formula	method	remark	interstitial F migration energy along [001] [eV]	interstitial F migration energy along [1-30] [eV]
diffusion of fluorine along the Σ5 (310)[001] symmetrical tilt grain boundary in body-centered cubic tungsten	r2SCAN meta-GGA	this method missed its lab check	0.60	1.50